First-principles data

Crystal; Space group; Theory; Remark; Result
hexagonal La₃RhZn₃Sn₂; P6̄2m; mBEEF; doubtful: it includes the strain energy of another functional's geometry; ΔHf -0.69 eV atom⁻¹
ZrTiV3Ni; R3m; DFT-PBEsol; -; ΔHf -0.14 eV atom⁻¹
rhombohedral ZnInPS; R3m; MACE-MPA-0+D3(BJ) (machine-learned potential); -; ΔHf -0.47 eV atom⁻¹
rhombohedral Cu₅Ge; R32; MACE-MPA-0 (machine-learned potential); without LO-TO splitting; highest-frequency Γ mode without LO–TO splitting 227 1/cm